Computed values

When SnCu2Cl6 (space group No. 148) is calculated with PET-OMat-S+D3(BJ) (machine-learned potential), the bulk modulus is 21 GPa.
When Zn2CaSrSi2 (space group No. 164) is calculated with PET-OMat-S (machine-learned potential), the bulk modulus is 51 GPa.
When Ga3ZnSr (space group No. 42) is calculated with PET-OMat-S (machine-learned potential), the bulk modulus is 43 GPa.
When PdCs2H6 (space group No. 225) is calculated with r²SCAN, the bulk modulus is 13 GPa.
When ordered Sr0.5Ca2.5Zn2 (space group No. 123) is calculated with GGA-PBEsol, the bulk modulus is 28 GPa.
When Ga2Ni4Sr (space group No. 140) is calculated with MACE-MPA-0 (machine-learned potential), the bulk modulus is 95 GPa.
When Mg2Rh3In (space group P4/mmm) is calculated with PET-MAD-S 1.6 (machine-learned potential), the bulk modulus is 124 GPa.
When Sc3Lu5C6 (space group No. 1) is calculated with PET-OMat-S (machine-learned potential), the bulk modulus is 92 GPa.
We ran SevenNet-0 (machine-learned potential) on La2YGa6 (space group R-3m) and found that its bulk modulus is 69 GPa.
We ran SevenNet-0 (machine-learned potential) on SnZnMgO4 (space group No. 74) and found that its bulk modulus is 134 GPa.
When PtTi5 (space group No. 10) is calculated with r²SCAN, the bulk modulus is 140 GPa.
When InCuAg4 (space group No. 123) is calculated with GGA-PBEsol, the bulk modulus is 107 GPa.